| Formula | Case | Theory | net spin moment [μB/atom] |
|---|---|---|---|
| CdI2-type vanadium ditelluride | -3% (0001) biaxial strain | r²SCAN+D3(BJ) | 0.45 |